{"compound": "baddeleyite-type HfO2", "system": "tungsten-for-hafnium substitution next to a barium-for-hafnium substitution, q = +1, S = 1/2, approximately C1 symmetry", "method": "r2SCAN on HSE06 geometries", "remark": "a lower, rearranged state exists", "net spin on all the Ba atoms [electrons]": 0.02, "net spin on all the Hf atoms [electrons]": -0.03, "net spin on all the O atoms [electrons]": 1.00, "net spin on all the W atoms [electrons]": 0.00}